Calculated properties

We ran LDA on Rb₄AuBr₂Cl (P2/m) (remark: doubtful) and found that its mean electron effective mass is 0.56 electron masses.